CsHF [C2/m]; HSE06; calculated E_gap: 7.36 eV
cobalt digermanide [Cmce]; MN12-SX; calculated E_gap: 0.00 eV; vs observed: CoGe2 (phase not stated): band gap 0 eV (metallic, no gap)
intermetallic PtNiAgAl3 [P4mm]; r2SCAN-L; calculated E_gap: 0.00 eV
Pb3ZnSe2Te2 [R3m]; HSE06; calculated E_gap: 0.52 eV
Al2Ag2TeSe3 [Pm]; r2SCAN+rVV10; calculated E_gap: 0.27 eV
tin hafnium oxide SnHfO3 [P2_1/m], cell parameters taken from PbHfO3; MS2; calculated E_gap: 1.97 eV
Rb2NaInF6 [Fm-3m]; GW (G0W0 from r2SCAN); calculated E_gap: 9.53 eV
NbTe2Br2 [P-1]; DD-PBE0; calculated E_gap: 1.14 eV
intermetallic Sc2ZrTiCu8 [I4/mmm], cell parameters taken from Sc2ZrTiAg8; HSEsol; calculated E_gap: 0.00 eV
intermetallic Sc6Zn2HgAl3 [Cmmm]; HSE06; calculated E_gap: 0.00 eV
antiperovskite AlLa3N [Pm-3m]; LDA; calculated E_gap: 0.00 eV
intermetallic AuAgIn [F-43m]; WC; calculated E_gap: 0.00 eV
Al5Sb3O3 [Pmm2]; HSE06; calculated E_gap: 0.00 eV
intermetallic Nb4Mo [I4/m], -0.5% equibiaxial strain in (001); HSE06; calculated E_gap: 0.00 eV
Al4GaNAs4 [Imm2], P = 6 GPa; HSE06; calculated E_gap: 0.55 eV
Ta2Zr2SiGe [Imma], -1% equibiaxial strain in (001); r2SCAN+SOC; calculated E_gap: 0.00 eV
AgY2P2O [C2/m]; HSE06; calculated E_gap: 0.34 eV
ZnLaPO [P4/nmm]; r2SCAN0; calculated E_gap: 2.37 eV; vs observed: band gap 1.5 eV (approximate)
Zn2CuBS4 [I-4]; HSE06; calculated E_gap: 3.06 eV
rubidium potassium aluminum fluoride Rb2KAlF6 [P-3m1]; HSE06; calculated E_gap: 7.38 eV
intermetallic HfCo2Al [I4/mmm]; r2SCAN; calculated E_gap: 0.00 eV
lutetium zirconium nitride Lu2ZrN3 [P-3m1]; SOGGA11; calculated E_gap: 0.00 eV
beryllium magnesium telluride BeMg3Te4 [Cm], -1% uniaxial strain parallel to [010]; PBEsol; calculated E_gap: 2.19 eV
intermetallic Ca3Mg2Al [P4/mmm]; mBEEF; calculated E_gap: 0.00 eV